GGA-PBE predicts that GaSb2PAs2 in #119 has a formation energy of 0.17 eV/atom.